1. bare amorphous InGaZnO4, surface Zn atom (bonded to 3 O, and to N of the adsorbate; 1.5 Å below the adsorbate-free surface's top heavy atom) beside intact adsorbed SiH3(NMe2), coverage 0.86 per nm²: PBEsol ΔSCF on r²SCAN+rVV10 geometries (remark: its lab check passed, but had no case like this; one small patch, and a learned potential made the glass; at best metastable, as a reacted form is lower) Zn 2p3/2 binding energy shift relative to the substrate peak 0.19 eV
2. fluorinated wurtzite ZnO(10-10), with 11.9 F per nm², surface Zn atom (bonded to 2 F and O, and to Cl of the adsorbate; 1.4 Å below the adsorbate-free surface's top heavy atom) beside reacted HfCl4 (split into Cl3Hf (on F, O and Zn) and Cl (on Zn)), coverage 0.75 per nm²: PBEsol ΔSCF on r²SCAN+rVV10 geometries (remark: its lab check passed, but had no case like this; the surface is metastable, as it has a lower form; other products may be lower) Zn 2p3/2 binding energy shift relative to the substrate peak 1.11 eV